Simulation summary

| crystal | symmetry | case | theory | result |
|---|---|---|---|---|
| La3YO6 | R-3, #148 | - | HSE | calculated bandgap energy 5.38 eV |
| Sc6GeN5 | P4mm | no spin | r²SCAN | formation enthalpy -1.77 eV atom⁻¹ |
| MgZnSiO4(120) surface | Pnma, #62 | - | r²SCAN | surface energy σ 1.28 J/m² |
| Ag14Sb12O37 | R3, #146 | - | DFT-LDA | theoretical density 7.28 g/cm³; N(E_F) 0.03 per eV per atom |